Computed values

crystal; symmetry; system; functional; remark; result
Ga3YN4 (gallium yttrium nitride); Amm2; -; PBE; -; theoretical minimum direct band gap 1.455 eV
Fe3Co2O5 (iron cobalt oxide); R-3m; -1% uniaxial strain along [0001]; PBEsol; -; average volume per atom 9.4 A^3/atom
zincblende SZn; F-43m; +0.75% uniaxial strain along [111]; PBE+D3(BJ); -; "strain energy E_s 0.434 meV/atom; longitudinal stress in uniaxial tension (+) or compression (−) 0.795 GPa"
AsBCo3O7; Cm; -; PBE+U; -; heat of formation -1.77 eV atom⁻¹
GeSb7Zr4; Pm; +1.6% biaxial strain in the (001) plane; LDA; -; density of electronic states g(E) within roughly 0.4 eV on either side of the Fermi level 0.331 states/eV per atom
B3NP2; P3m1; -; revTPSS; -; electron effective mass 0.41 m0
Mn2FeNi intermetallic; P2/m; -1.6% biaxial strain in the (001) plane; MEAM (force field); -; average volume per atom 11.7 A^3/atom
TiIrSi (titanium iridium silicide); Pnma; +3.6% uniaxial strain along [010]; PBEsol; -; "d_max from Si to its first coordination shell 2.746 Å; average transverse strain -1.091 %"
ordered W0.5Mo0.5S2; P-3m1; +1% biaxial strain in the (0001) plane; MACE-MPA-0+D3(BJ) (machine-learned potential); -; "strain energy E_s 3.692 meV/atom; average in-plane stress (tensile positive) 3.233 GPa"
Sr3ZrSn2O9 (strontium zirconium tin oxide); P-3m1; -; AM05; -; theoretical minimum direct band gap 3.030 eV
Ti3FeSi4; R3; -; PBE; -; average volume per atom 14.2 A^3/atom
Ga4AlAsPSb3; P1; P1 order with 60% unlike pairs; HSE06; doubtful: it includes the strain energy of another functional's geometry; relative energy vs. the P1 ordering with 80% heteroatomic pairs 1.107 meV/atom
LiO6TaTe; Imma; -; r2SCAN; -; "density ρ 5.111 g/cc; mean nearest-neighbour (NN) spacing 1.990 Å; lattice parameter along the a axis 7.210 Å; unit-cell parameter b 7.241 Å; lattice constant c 10.24 Å; average distance from the Ta site to its 6 nearest neighbors 1.968 Å"
BrHgMgP; R3m; -; PBEsol; -; theoretical band-gap energy 0.00 eV
Ta2CrN3 (tantalum chromium nitride); P-6; -; PET-OMat-S (machine-learned potential); -; heat of formation -0.77 eV atom⁻¹
Hf3Zr2NiSn3 intermetallic; P63/mcm; -; PBE; -; net spin moment 0.00 μB/atom
ScBiSe2Te; R3m; -; HSE06; -; theoretical band-gap energy 1.19 eV
PdCo5; P-6m2; -; SevenNet-l3i5 (machine-learned potential); -; lowest q = 0 optical phonon frequency ν_opt (minus sign if imaginary) 56.83 cm^-1
Al2As2GaP; I-4m2; +3% biaxial strain in the (001) plane, other dimensions held; PBE; doubtful; static k value 13.6
Au4PbSnP4; Amm2; -; PBE; -; total density of states (TDOS) at E_F 0.345 states/eV per atom
Ca3Pb intermetallic; Pm-3m; -1.6% uniaxial strain along [001]; AM05; -; theoretical band-gap energy 0.00 eV
Ti6Mn6B (titanium manganese boride); Fd-3m; -; PBE; -; heat of formation -0.18 eV atom⁻¹
VAg3 intermetallic; Pm-3m; -1% uniaxial strain along [111]; MACE-MPA-0 (machine-learned potential); -; average volume per atom 17.6 A^3/atom
YSc2In2N5 (yttrium scandium indium nitride); Cm; -1% biaxial strain in the (001) plane; PBE; -; average volume per atom 12.6 A^3/atom